formula; space group; method; theoretical band gap E_g [eV]
aluminum niobate (AlNbO4); Pnc2; HSE06; 4.65
Bi1 F8 Na1 Zn2; Cmmm; HSE06; 5.84
Rb3Mn2O8; R-3m; HSE06; 0.17
Eu1 F5 Y1; C2/c; HSE06; 3.65
Co6 Hf5 Zn1; Immm; r²SCAN; 0.00
Ni1 P2 Pd1 Sr1; I-4m2; HSE06; 0.00
Ca2 Cr1 N2; C2/m; HSE06; 0.39
CsNa2Bi; Pmmn; HSE06; 0.48
B2 Na2 O10 Te1 Y2; P21/c; HSE06; 5.03
Sc5RuIn4; P4/mmm; r²SCAN; 0.00
Li2CeHfSe4; P2/m; HSE06; 0.00
Fr1 O8 S2 Tl1; R-3; HSE06; 4.29
Co1 O4 Pd1; Imm2; HSE06; 0.00
cubic perovskite RbHgF3; -; HSE06; 2.33
Au1 Cu3 Sn1; P213; HSE06; 0.00
As3 Cd4 Rb1; R-3m; HSE06; 0.06